Mg3La, (0001) film, about 8 Å thick, with Sc for the outermost La by SCAN+rVV10 (remark: doubtful) → density of states within about 0.2 eV of the Fermi level 1.001 states/eV per atom
ZnZrSc2, slab model of the (110) surface, thickness t ≈ 9 Å (ordered-cell indices), Al substitution at the outermost Sc sites by mTASK (remark: doubtful) → density of states within about 0.2 eV of the Fermi level 0.497 states/eV per atom
Y2ZnSn (P21/m), (001) surface, 7.9 Å film by r2SCAN+rVV10 → density of states within about 0.2 eV of the Fermi level 1.175 states/eV per atom
Ga2Au5Ge2 (100) (C2/m), thickness t = 10.7 Å by HSE06 → density of states within about 0.2 eV of the Fermi level 0.319 states/eV per atom
Sc6As2S (010) (C2/m), thickness t = 5.6 Å by HSE06 → density of states within about 0.2 eV of the Fermi level 0.714 states/eV per atom
InNbS2, slab model of the (11-20) surface, approximately 8 Å thick, with Sb on the outermost Nb sites by PBEsol → density of states within about 0.2 eV of the Fermi level 0.128 states/eV per atom
Ag2SrSbAs (100) (P4/nmm), thickness t = 9.2 Å by HISS → density of states within about 0.2 eV of the Fermi level 0.457 states/eV per atom
TiPd2, (001) film, about 9 Å thick by HSE06 → density of states within about 0.2 eV of the Fermi level 0.649 states/eV per atom